DFT results

| formula | space group | theory | remark | result |
|---|---|---|---|---|
| Rb2AgCdBr5 | Cmc21 | r2SCAN+rVV10 shifted to the HSE06 gap | - | refractive index for 589 nm light polarised parallel to the a-axis 1.89; refractive index n_b at 589 nm 1.88; c-axis refractive index at 589 nm 1.87 |
| Au2Pd6Y | #136 | r2SCAN meta-GGA | - | electric field gradient V_zz at Y 1.28 ×10²¹ V/m²; EFG asymmetry (Y) 0.15 |
| Ti4SnC2Te | P-6m2 | r2SCAN meta-GGA | metallic, and in good metals electrons carry most of the heat | Pugh's ratio B/G 1.52; longitudinal wave speed c_L 6.49 km/s; transverse sound velocity 3.84 km/s; average sound speed v_avg 4.25 km/s; θ_Debye 513 K; theoretical minimum κ_L 1.3 W/mK |
| VNi2Te3 | #11 | r2SCAN+rVV10 | - | C46 11.5 GPa |
| AcLiAsH | #129 | r2SCAN meta-GGA | - | formation energy from the elements -1.13 eV per atom |
| Ca2Pd3As | R-3m | r2SCAN meta-GGA | metallic, and in good metals electrons carry most of the heat | Pugh's ratio B/G 2.89; longitudinal wave speed c_L 4.47 km/s; transverse sound velocity 2.17 km/s; average sound speed v_avg 2.44 km/s; θ_Debye 274 K; theoretical minimum κ_L 0.69 W/mK |
| GaAu6AgSr2 | #12 | r2SCAN meta-GGA | - | CIELAB lightness L* 83; CIE 1976 a* coordinate -2; colour coordinate b* 4; C* value in CIELAB color space 4 |
| AuCs3Ge4 | #59 | r2SCAN meta-GGA | - | m_e* 0.68 m_0 |
| ZrAg2K2S4 | #21 | HSE06 hybrid DFT | - | calculated min. direct gap 3.29 eV; calculated E_g (with SOC) 2.84 eV |
| Sn3Rh4La2As | #115 | r2SCAN meta-GGA | - | ε_2 at 0.5 eV excluding the intraband (Drude) term 60; ε_2 at 0.75 eV excluding the intraband (Drude) term 49; ε_2 at 1 eV excluding the intraband (Drude) term 35; ε_2 at 1.25 eV excluding the intraband (Drude) term 25; ε_2 at 1.5 eV excluding the intraband (Drude) term 19; ε_2 at 2 eV excluding the intraband (Drude) term 15 |
| In3BiS6 | #11 | r2SCAN+rVV10 | - | m_e* 0.54 m_0 |
| SnGa3Ag4Ca2 | #115 | r2SCAN meta-GGA | - | bare conduction-electron plasma energy E_p 5.49 eV; minimum unscreened plasma energy over polarizations 3.09 eV; lowest plasmon energy 11.00 eV; −ε_1/ε_2 at 633 nm 1.2; solar absorptance of an opaque sample 28 %; light transmittance τ_v of a 10 nm layer 37 % |